According to hybrid DFT (HSE06), Er2RuAu3Sn2 (P-4m2, No. 115) has a net magnetization of 0.91 μB per atom.